Computed values

## MgYAl [P6_3/mmc, hexagonal], (10-10) slab, 17.4 Å thick layer
DFT-PBEsol results
vacuum work function: 3.55 eV

## CdGaNO [Pca2_1, orthorhombic], (110) slab, 8.9 Å thick layer
DFT (LDA) results
VBM depth below vacuum: 5.72 eV